PBEsol on r2SCAN geometries run on V2N in P-31m, interstitial Zn diffusion (remark: not checked against measurements) finished: migration barrier (within the (001) plane) = 1.20 eV, migration barrier (in all three dimensions) = 2.49 eV, solution energy at the highest saddle (against bulk Zn) = 6.51 eV
RPBE on rescaled r2SCAN geometries run on TiC in Fm-3m, interstitial N, most stable site, N taken from NH3 with release of H2 (remark: not checked against measurements; the lowest interstitial has a host atom off its site, which may take a high barrier to reach; in the undisturbed crystal it would dissolve less, bind to vacancies much more strongly and perhaps move faster) finished: solution energy (without zero-point energy) = 2.23 eV, solution energy (with zero-point energy from r2SCAN) = 1.82 eV
RPBE on r2SCAN geometries run on rearranged form of bare β-Ga2O3(010), recoil ejection of O from the surface, kick 25° from the outward normal at a random open azimuth to the O atom, which has 2 O-Ga bonds to the surface and is outermost, 1.37 nm² cell at 0 K (remark: not checked against measurements) finished: frozen-atom removal energy (to take neutral O far away with every atom frozen) = 5.84 eV
HSE run on diamond cubic Si in Fd-3m, Pt on Si's site next to Se on Si's site, charge 0, spin 1, about C3v symmetry, nucleus: Pt with 3 Si at 2.31 to 2.32 Å and 1 Se at 2.50 Å, part of the defect and with the most spin (remark: transition-metal guests' couplings missed their lab check; the ground state is unsure; sensitive to the k-mesh; much of the isotropic part may be the PAW potential's error; rough, as it's sensitive to the k-mesh; the orbital term is left out, and may be large) finished: isotropic ¹⁹⁵Pt hyperfine coupling a = -328 MHz
r²SCAN run on MgZnO2 (Pmc2₁) with 6.25% Mo substitution for Zn (1.3×10²¹ cm⁻³), ordered alloy, periodic array of neutral dopants, at the undoped r2SCAN lattice, site symmetry 1, no spin-orbit coupling (remark: not checked against measurements; another form is close in energy, and other methods may prefer it; dopant states pin the Fermi level, so the carrier count is an estimate) finished: mean energy of the minority-spin Mo d level in the conduction band (above the valence band edge) = 5.17 eV, bottom of the minority-spin Mo d level in the conduction band (above the valence band edge) = 4.73 eV, top of the minority-spin Mo d level in the conduction band (above the valence band edge) = 5.91 eV, filling of the minority-spin Mo d level in the conduction band = 0.0 %, share on Mo of the minority-spin Mo d level in the conduction band = 65 %
transition-state theory on HSE06-D3(BJ)//r2SCAN+rVV10 run on α-cristobalite SiO2(101) surface with 4.9 single silanol groups/nm², reaction Si-O-H* + InMe3 → Si-O-InMe2* + CH4 (next cycle's ligand exchange; following O-H* + SiCl4 → O-SiCl3* + HCl and then O-SiCl3* + H2O → O-SiCl2(OH)* + HCl and then O-SiCl2(OH)* + H2O → O-SiCl(OH)2* + HCl and then O-SiCl(OH)2* + H2O → O-Si(OH)3* + HCl; the grafted Si is bonded to one O of the surface), cell area 1.63 nm² (remark: r2SCAN+rVV10 missed its lab check on barriers) finished: log10 of the rate constant of crossing the barrier in s⁻¹ (from the adsorbed state, 300 °C) = 7.6, log10 of the rate constant of crossing the barrier in s⁻¹ (from the adsorbed state, 400 °C) = 8.4
HSE run on interstitial O near the interface of amorphous HfO2 on amorphous SiO2, 5.3 Å into the amorphous HfO2 from interface 1, bonded to 2 O at charge +2, bonded to 3 Hf at charge -2 (remark: one site in one model; a metastable level; the glass itself may hold the carrier; the defect moves or rebonds away from this site; not converged with the cell's size; this method missed its lab check) finished: transition level above valence band of amorphous HfO2 (+1/0) = 0.94 eV, transition level below conduction band of amorphous HfO2 (+1/0) = 4.62 eV, transition level above valence band of amorphous SiO2 (+1/0) = 1.68 eV, transition level below conduction band of amorphous SiO2 (+1/0) = 5.79 eV
HSE06//r2SCAN+rVV10 run on HF-loaded (1.0 per nm²) GaN(10-10) with one F bound to each top Ga and one H bound to each top N, 0.99 nm² supercell finished: shift of the vacuum level from the unmodified surface (against the potential deep in the slab) = 0.07 eV
r²SCAN run on wurtzite BeO, O-vacancy-assisted migration of O-site F, path: the lowest for long-range travel within one plane, charge +1 (remark: a rival form or path lies close; not checked against measurements) finished: migration volume (positive if pressure raises the barrier) = 4.2 Å³, slope of the migration barrier with tensile biaxial strain in the (001) plane = -114 meV/%, slope of the migration barrier with tensile strain under uniaxial stress along [100] (minimum over orientations) = -63 meV/%, slope of the migration barrier with tensile strain under uniaxial stress along [100] (maximum over orientations) = -4 meV/%
ωB97M-V//ωB97X-D3(BJ) run on exchange reaction ScBr3(g) + TiCl4(g) → ScBr2Cl(g) + TiBrCl3(g) (remark: not checked against measurements) finished: reaction enthalpy at 298 K = 1.1 kJ/mol, Gibbs energy of reaction at 100 °C and 1 bar = -6.9 kJ/mol, Gibbs energy of reaction at 200 °C and 1 bar = -8.9 kJ/mol, Gibbs energy of reaction at 300 °C and 1 bar = -11.0 kJ/mol, Gibbs energy of reaction at 400 °C and 1 bar = -13.0 kJ/mol
LAK on r2SCAN geometries run on amorphous In-Ga-Zn oxide (In:Ga:Zn = 3:1:1), In atom (bonded to 4 O; to 5 O without the defect; 2.54 Å from the defect) at an O vacancy (charge +2; the missing O was bonded to 3 In; nearest metals In at 2.4 Å, In at 2.5 Å, In at 3.0 Å, Zn at 3.1 Å and In at 3.2 Å) (remark: such values missed their lab check, which had only other elements; a learned potential made the glass) finished: quadrupole coupling C_Q of ¹¹⁵In = 198 MHz
HSE run on Ge vacancy near the GeO2/Ge(001) interface, Δz = 5.1 Å into Ge from interface 1, site with coordination 4 (all Ge) (remark: one site in one model; one charge is only metastable; a nearby site is lower; a lower state of another sort isn't counted; not converged with the cell's size; this method missed its lab check) finished: vertical level above valence band of Ge (charge -3 to -4) = 1.15 eV, relaxation energy after the vertical transition (charge -3 to -4) = 0.15 eV, vertical level above valence band of Ge (charge -4 to -3) = 0.91 eV, relaxation energy after the vertical transition (charge -4 to -3) = 0.09 eV, mass-weighted displacement ΔQ between the charge states (-3/-4) = 3.2 amu^½ Å
r²SCAN run on In-Ga-O in the amorphous phase (In:Ga at. ratio 3:1), O atom (bonded to 3 In and 1 Ga; to 2 In and 1 Ga without the defect; 3.90 Å from the defect) at an O vacancy (charge +2; the missing O was bonded to 3 In and 1 Ga; nearest metals In at 1.9 Å, In at 2.2 Å, Ga at 2.4 Å, In at 2.6 Å and In at 3.3 Å) (remark: such values missed their lab check; a learned potential made the glass) finished: quadrupole coupling C_Q of ¹⁷O = -2.84 MHz, field-gradient asymmetry η = 0.68
r²SCAN run on polar Pca2₁ Hf0.75Zr0.25O2 containing Gd on 12.5% of cation sites together with compensating O-site vacancies on 3.12% of O sites, σ = 0, single SQS configuration, Hf21Zr7Gd4O62 finished: mean static permittivity (at fixed strain) = 23.4, static permittivity along the long axis a (at fixed strain) = 20.3, static permittivity along b (at fixed strain) = 24.0, static permittivity along the polar axis c (at fixed strain) = 25.9
HSE run on ZrHfO4 in Pc, W-on-Hf substitution adjacent to an O vacancy, polar orthorhombic phase, Hf and Zr in alternate (001) planes, charge +1, spin 1/2, on the O site with 2 Hf and 2 Zr at a mean 2.19 Å, about C1 symmetry, nucleus: Zr with 6 O at 2.03 to 2.34 Å, 3.35 Å from the atom with the most spin (remark: hardly checked against measurements for such a metal; the isotropic part is numerically unsure by about 3 MHz; the isotropic part lacks core polarization) finished: principal ⁹¹Zr hyperfine value (smallest in size) = 5.07 MHz, principal ⁹¹Zr hyperfine value (middle in size) = 5.84 MHz, principal ⁹¹Zr hyperfine value (largest in size) = 9.36 MHz
r²SCAN run on Zr substituted at the Ni position in non-crystalline Ni50Zr50, averaged over the different sites (remark: this method missed its lab check; a learned potential made the glass; only 1 site gave a value; sites were chosen for an easy hop of the host's atom) finished: activation energy of the vacancy hop relative to Ni's own (barrier difference less binding) = -0.62 eV